anatase titanium(IV) oxide (I4₁/amd), Sc_Ti defect, charge state 0, total spin 1/2, approximate point group C2v / DD-PBE0 on HSE06 geometries (remark: a lower, rearranged state exists) / net spin magnetization summed over all O sites: 1.06 electrons / net spin magnetization summed over all Sc sites: 0.00 electrons / net spin magnetization summed over all Ti sites: -0.06 electrons